Calculated properties

YRuO$_4$ (Pc, #7) | DFT-r2SCAN | cell volume per atom 12.0 Å3/atom
ordered Ba$_{0.875}$Sr$_{0.125}$WN$_3$ (P1, #1) | DFT-HSE06 | computed energy band gap 2.34 eV
C15 ScAl$_2$ (Fd$\bar{3}$m, #227), (311) surface | r²SCAN+rVV10 | E$_{surf}$ 1.64 J/m²
SmGaTe$_2$ (P2$_1$/m, #11) | r²SCAN+rVV10 | density 7.18 g cm⁻³ | energy above the lowest-energy combination of other phases 26 meV atom⁻¹
niggliite (PtSn) | DFT-r2SCAN | density 12.84 g cm⁻³ | energy above the lowest-energy combination of other phases -84 meV atom⁻¹ | cohesion energy 5.08 eV atom⁻¹ | DOS(E$_F$) 0.34 per eV per atom [experimental value: density 13.18 g/cm³ (niggliite, nickeline group)]
CuIn$_2$PS$_2$ (I$\bar{4}$m2, #119) | DFT-HSE06 | computed smallest valence-to-conduction band separation at the same k-point 0.99 eV | computed band gap including spin-orbit coupling 0.98 eV
Y3ZrO6 (P21/m) | DFT-r2SCAN | elastic shear modulus 57 GPa | Young's modulus 151 GPa
Ba$_2$Ga$_3$Ge (P$\bar{6}$m2, #187), neutral V$_{Ga}$ center, Ga-rich chemical potentials | r²SCAN+rVV10 | energy of formation 0.75 eV
NaCaBi (P4/nmm) | r²SCAN+rVV10 | cell volume per atom 35.7 Å3/atom
ordered SrSe$_{0.5}$S$_{0.5}$ (R$\bar{3}$m, #166) | DFT-r2SCAN | r2SCAN-calculated ε$_{inf}$ 4.49
TlBiS$_2$ (R$\bar{3}$m, #166) | DFT-r2SCAN | magnetic moment per atom 0.00 μ_B/atom
AlTa$_{11}$N$_{12}$ (R32, #155) | DFT-r2SCAN | heat of formation -1.21 eV atom⁻¹